Relaxed structures from a DFT study of these cases:
- the reaction Zr(OiPr)2* + F* + iPrOH(g) → Zr(OiPr)3* + HF(g) at the added Zr atom (originally bonded to 6 F) on β-ZrF4(100) with one added ZrF4 unit
- the reaction Zr(OiPr)3* + F* → ZrF(OiPr)3(g) at the added Zr atom (originally bonded to 6 F) on β-ZrF4(100) with one added ZrF4 unit
- the reaction Zr* + 4 F* → ZrF4(g) at the added Zr atom (originally bonded to 6 F) on β-ZrF4(100) with one added ZrF4 unit
- the reaction Zr* + 4 F* + 3 iPrOH(g) → ZrF(OiPr)3(g) + 3 HF(g) at the added Zr atom (originally bonded to 6 F) on β-ZrF4(100) with one added ZrF4 unit
- the etch reaction ZrF4(s) + 3 iPrOH(g) → ZrF(OiPr)3(g) + 3 HF(g) of bulk ZrF4 (C2/c)
- the added Zr atom (originally bonded to 6 F) carrying 2 OiPr (the surface has 2 F fewer) on β-ZrF4(100) with one added ZrF4 unit
- the added Zr atom (originally bonded to 6 F) carrying 3 OiPr (the surface has 3 F fewer) on β-ZrF4(100) with one added ZrF4 unit

They can include metastable forms and reference structures, such as a clean host or a free molecule. Learned potentials proposed many of the starting structures, and made any amorphous part.

A slab (C9F129H21O3Zr33), relaxed in r2SCAN+rVV10 with the first 54 atoms held:
195
Lattice="12.5928 0 0 3.1541 12.1914 0 0 0 35" pbc="T T F"
F 8.293 0.229 6.013
F 3.203 1.425 6
F 3.574 6.325 6.014
F 11.076 7.521 6
F 10.513 4.226 6.604
F 6.764 6.041 6.618
F 5.794 10.322 6.604
F 14.638 12.137 6.617
F 1.495 4.386 6.896
F 9.369 10.482 6.896
F 5.878 0.895 7.079
F 13.751 6.991 7.079
F 4.005 3.724 7.285
F 11.879 9.819 7.285
Zr 4.113 1.719 7.613
Zr 2.83 5.574 7.57
Zr 11.987 7.815 7.613
Zr 10.704 11.67 7.57
F 10.845 2.102 8.087
F 6.126 8.197 8.088
F 8.74 5.354 8.188
F 4.021 11.45 8.188
F 11.486 5.972 8.32
F 6.767 12.068 8.32
F 4.787 5.819 8.4
F 12.66 11.915 8.4
Zr 11.532 0.152 8.48
Zr 10.416 4.125 8.471
Zr 6.812 6.248 8.48
Zr 5.697 10.221 8.471
F 7.436 0.999 9.049
F 2.662 2.151 9
F 2.717 7.094 9.049
F 10.536 8.247 9.001
F 0.376 1.393 9.327
F 5.309 2.244 9.284
F 8.855 3.015 9.265
F 12.305 3.808 9.312
F 6.688 4.335 9.289
F 8.249 7.488 9.327
F 13.182 8.34 9.285
F 4.135 9.111 9.265
F 7.586 9.904 9.312
F 14.561 10.431 9.289
F 2.225 4.56 9.396
F 10.1 10.656 9.396
F 10.72 0.757 10.428
Zr 7.088 2.545 10.386
Zr 1.327 2.974 10.4
F 10.132 5.055 10.414
F 6.001 6.853 10.428
Zr 2.369 8.641 10.386
Zr 9.201 9.069 10.4
F 5.413 11.15 10.414
F 6.198 0.95 11.433
F 1.843 1.189 11.445
F 14.072 7.049 11.43
F 8.635 1.638 11.5
F 3.084 3.349 11.497
F 5.613 3.475 11.541
F 8.027 4.05 11.472
F 13.382 4.647 11.535
F 9.707 7.29 11.46
F 3.918 7.736 11.487
F 10.968 9.448 11.488
F 3.312 10.147 11.461
F 12.298 2.447 11.571
F 7.564 8.551 11.566
F 13.496 9.571 11.556
F 8.677 10.733 11.551
F 10.305 3.478 12.342
Zr 9.384 5.386 12.348
Zr 4.664 11.49 12.341
F 12.21 0.09 12.361
Zr 10.607 1.461 12.369
F 7.491 6.184 12.372
Zr 5.889 7.559 12.363
F 5.572 9.582 12.381
F 5.084 5.69 12.74
F 11.382 5.683 12.796
F 6.668 11.776 12.787
F 12.956 11.782 12.766
F 2.689 5.184 13.137
Zr 13.406 5.991 13.144
F 4.588 1.787 13.153
Zr 4.306 3.819 13.172
F 12.47 7.884 13.158
Zr 12.164 9.907 13.17
F 10.562 11.281 13.156
Zr 8.681 12.091 13.162
F 6.901 1.299 13.923
F 2.197 7.38 13.927
F 1.503 0.663 13.964
F 9.329 1.805 14.009
F 2.657 2.857 14.042
F 6.23 3.658 14.026
F 13.076 4.052 14.028
F 8.714 4.289 14.031
F 9.347 6.733 13.99
F 4.585 7.888 13.972
F 10.495 8.932 14.016
F 3.905 10.437 14.02
F 11.817 1.855 14.073
F 7.08 7.953 14.086
F 14.101 9.762 14.057
F 8.351 10.16 14.054
F 4.908 0.212 15.119
Zr 0.979 2.325 15.128
Zr 7.809 2.727 15.126
F 4.169 4.599 15.112
F 12.796 6.299 15.088
Zr 8.826 8.408 15.145
Zr 3.1 8.822 15.099
F 12.027 10.628 15.12
F 8.139 0.841 16.111
F 4.858 9.282 16.105
F 2.631 1.483 16.205
F 6.078 2.246 16.246
F 7.411 4.393 16.242
F 3.518 7.038 16.185
F 10.53 7.562 16.186
F 13.94 8.333 16.189
F 0.251 0.701 16.261
F 1.849 3.914 16.265
F 8.121 6.845 16.343
F 9.74 9.962 16.284
F 9.464 2.934 16.405
F 12.108 3.036 16.42
F 7.414 9.203 16.442
F 15.254 10.342 16.505
Zr 12.393 7.238 17.022
Zr 11.193 11.206 17.037
Zr 4.501 1.138 17.063
Zr 3.34 5.136 17.056
F 11.574 5.342 17.065
F 13.243 11.77 17.136
F 6.717 11.487 17.17
F 5.362 5.618 17.274
F 4.067 3.195 17.359
F 14.108 6.112 17.437
F 11.987 9.294 17.38
F 9.349 12.143 17.471
F 9.337 5.166 17.89
Zr 7.319 5.7 17.934
Zr 5.931 9.647 17.929
Zr 15.141 11.853 17.878
Zr 10.776 3.632 17.966
F 4.48 11.339 18.232
F 6.62 7.637 18.253
F 11.43 1.559 18.365
F 6.83 3.817 18.642
F 4.351 8.831 18.649
F 4.298 1.151 18.934
F 3.406 5.206 18.932
F 12.114 7.185 18.885
F 11.372 11.328 18.906
F 9.377 3.061 19.267
F 12.027 4.029 19.32
F 6.937 10.039 19.488
F 14.638 11.11 19.529
H 8.269 7.744 19.847
O 7.727 5.744 19.887
H 9.125 11.667 20.21
H 10.3 6.338 20.303
C 8.237 6.933 20.585
Zr 7.513 3.486 20.697
H 3.585 2.95 20.826
O 7.415 1.592 20.871
C 9.639 6.686 21.098
H 6.251 7.458 21.242
H 11.394 11.955 21.181
H 3.297 4.623 21.327
C 9.257 11.818 21.279
H 10.047 7.629 21.466
H 5.252 0.205 21.648
C 7.402 0.354 21.567
O 5.896 3.952 21.599
C 3.519 3.618 21.687
C 7.243 7.295 21.665
H 9.252 10.841 21.77
H 9.643 5.957 21.904
F 8.843 3.896 22.03
H 7.561 8.212 22.163
H 2.699 3.285 22.325
H 7.183 6.493 22.403
C 4.822 3.61 22.462
H 5.011 2.593 22.832
C 7.614 0.613 23.048
H 8.533 1.177 23.213
H 4.631 5.591 23.279
H 6.777 1.187 23.456
C 4.811 4.574 23.634
H 10.835 11.862 23.594
H 5.766 4.551 24.161
H 4.019 4.31 24.338

A slab (C9F129H21O3Zr33), relaxed in r2SCAN+rVV10 with the first 54 atoms held:
195
Lattice="12.5928 0 0 3.1541 12.1914 0 0 0 35" pbc="T T F"
F 8.293 0.229 6.013
F 3.203 1.425 6
F 3.574 6.325 6.014
F 11.076 7.521 6
F 10.513 4.226 6.604
F 6.764 6.041 6.618
F 5.794 10.322 6.604
F 14.638 12.137 6.617
F 1.495 4.386 6.896
F 9.369 10.482 6.896
F 5.878 0.895 7.079
F 13.751 6.991 7.079
F 4.005 3.724 7.285
F 11.879 9.819 7.285
Zr 4.113 1.719 7.613
Zr 2.83 5.574 7.57
Zr 11.987 7.815 7.613
Zr 10.704 11.67 7.57
F 10.845 2.102 8.087
F 6.126 8.197 8.088
F 8.74 5.354 8.188
F 4.021 11.45 8.188
F 11.486 5.972 8.32
F 6.767 12.068 8.32
F 4.787 5.819 8.4
F 12.66 11.915 8.4
Zr 11.532 0.152 8.48
Zr 10.416 4.125 8.471
Zr 6.812 6.248 8.48
Zr 5.697 10.221 8.471
F 7.436 0.999 9.049
F 2.662 2.151 9
F 2.717 7.094 9.049
F 10.536 8.247 9.001
F 0.376 1.393 9.327
F 5.309 2.244 9.284
F 8.855 3.015 9.265
F 12.305 3.808 9.312
F 6.688 4.335 9.289
F 8.249 7.488 9.327
F 13.182 8.34 9.285
F 4.135 9.111 9.265
F 7.586 9.904 9.312
F 14.561 10.431 9.289
F 2.225 4.56 9.396
F 10.1 10.656 9.396
F 10.72 0.757 10.428
Zr 7.088 2.545 10.386
Zr 1.327 2.974 10.4
F 10.132 5.055 10.414
F 6.001 6.853 10.428
Zr 2.369 8.641 10.386
Zr 9.201 9.069 10.4
F 5.413 11.15 10.414
F 14.11 7.028 11.423
F 9.701 7.277 11.44
F 3.316 10.167 11.434
F 6.184 0.971 11.455
F 1.834 1.196 11.467
F 8.633 1.643 11.495
F 3.094 3.347 11.496
F 8.021 4.062 11.458
F 3.927 7.751 11.486
F 10.961 9.394 11.489
F 8.634 10.75 11.512
F 12.281 2.467 11.565
F 5.612 3.458 11.563
F 13.4 4.637 11.555
F 7.562 8.551 11.561
F 13.518 9.575 11.571
Zr 9.383 5.394 12.337
F 12.217 0.109 12.364
Zr 10.611 1.465 12.37
F 10.278 3.48 12.374
F 7.497 6.197 12.384
Zr 5.888 7.559 12.373
F 5.58 9.591 12.401
Zr 4.663 11.486 12.351
F 12.977 11.778 12.716
F 5.095 5.672 12.754
F 11.385 5.651 12.786
F 6.668 11.785 12.818
F 12.446 7.863 13.039
F 10.554 11.252 12.988
Zr 13.401 5.998 13.143
Zr 4.291 3.807 13.185
F 2.7 5.198 13.161
Zr 12.168 9.917 13.153
Zr 8.692 12.071 13.16
F 4.617 1.783 13.252
F 1.47 0.605 14.023
F 6.95 1.214 13.981
F 9.318 1.797 13.992
F 2.591 2.837 13.997
F 6.257 3.653 14.036
F 8.632 4.37 14.021
F 9.419 6.8 13.953
F 2.144 7.389 13.971
F 4.572 7.87 13.958
F 8.444 10.08 13.979
F 3.812 10.387 13.957
F 11.83 1.875 14.096
F 13.089 4.122 14.113
F 7.091 7.971 14.081
F 10.671 8.946 14.213
F 13.942 9.713 14.193
F 11.913 11.032 14.979
F 4.966 0.081 15.137
Zr 7.82 2.746 15.109
F 4.185 4.521 15.133
F 12.659 6.403 15.087
Zr 0.97 2.303 15.186
Zr 8.858 8.391 15.158
Zr 3.122 8.821 15.154
F 6.015 2.201 16.143
F 9.598 3.267 16.082
F 3.561 6.949 16.136
F 4.903 9.24 16.079
F 2.709 1.465 16.165
F 8.029 6.739 16.175
F 8.232 1.068 16.29
F 1.91 3.857 16.298
F 14.099 8.244 16.339
F 9.709 10.043 16.255
F 0.313 0.737 16.437
F 10.405 7.516 16.37
F 15.277 10.407 16.385
F 12.152 3.139 16.452
F 7.358 4.2 16.548
F 7.447 9.134 16.467
F 12.033 9.32 16.819
Zr 11.237 11.264 16.916
Zr 12.411 7.257 16.985
Zr 4.528 1.099 17.066
Zr 3.358 5.112 17.08
F 13.211 11.805 17.148
F 6.781 11.446 17.203
F 5.403 5.675 17.273
F 4.127 3.192 17.411
F 11.575 5.451 17.386
F 14.08 6.04 17.428
F 6.321 -0.001 17.515
Zr 10.645 3.546 17.946
Zr 7.333 5.738 17.923
Zr 5.992 9.564 17.949
Zr 15.139 11.799 18.029
F 4.462 10.984 18.119
F 11.229 1.555 18.182
F 9.279 5.283 18.177
F 7.079 7.657 18.459
F 4.592 8.38 18.518
F 9.001 2.809 18.612
F 11.435 10.774 18.814
F 4.38 1.121 18.934
F 12.464 7.818 18.85
F 14.166 10.228 18.873
F 3.426 5.223 18.954
F 11.573 3.89 19.557
F 6.896 5.007 19.598
F 6.778 10.103 19.576
F 12.488 0.058 19.795
H 9.795 7.621 19.797
H 2.852 7.547 20.08
Zr 12.644 9.628 20.442
H 11.567 6.242 20.874
C 10.033 7.77 20.869
H 10.75 1.493 20.983
O 10.956 8.833 20.952
H 8.982 1.622 21.105
C 2.65 7.805 21.127
H 3.796 9.635 21.052
O 14.013 8.511 21.157
H 8.341 9.075 21.199
H 9.959 5.655 21.321
C 10.653 6.494 21.412
O 12.761 11.278 21.39
H 1.71 5.909 21.538
H 8.007 7.359 21.495
H 4.73 8.211 21.538
C 8.755 8.149 21.597
C 3.762 8.708 21.629
C 9.9 1.446 21.666
H 3.443 5.95 21.88
C 2.518 6.526 21.932
C 9.86 0.093 22.355
H 10.014 2.244 22.403
H 15.142 11.978 22.391
H 10.899 6.626 22.467
H 8.965 8.289 22.659
H 3.598 8.964 22.678
H 2.304 6.759 22.977
H 9.02 0.074 23.062
C 14.303 11.966 23.09
H 14.247 10.978 23.55
H 11.336 0.512 23.872
